Calculated properties

| Compound | Symmetry | System | Functional | Substitution energy [eV] |
|---|---|---|---|---|
| Ti₂AgAl₃ | R3̄m | tin dopant on an aluminum site, 1-in-12 replacement | r²SCAN | 1.03 |